Calculations on N substituting for S (next to 2 Cd and 2 Zn) in Cd2ZnSeSTe (Pmm2) (1 in 4) with PBE yield a unit-cell parameter a of 4.061 Å, a cell length b of 4.295 Å, a lattice parameter c of 18.73 Å, an average nearest-neighbor distance at the 4-coordinate dopant site of 2.108 Å and a lattice volume change on a per-atom basis of -4.233 %.
With PET-OMAD-S+D3(BJ) (machine-learned potential), we obtain for an atomically thin sheet of MoSSe (P6₃mc) (2-layer) a cleaving energy of 0.9 J/m2.